Computed values

HSE06 predicts that AlB₄N₅ [No. 82] (+1.5% biaxial strain in the (001) plane) has a computed smallest direct gap of 6.348 eV.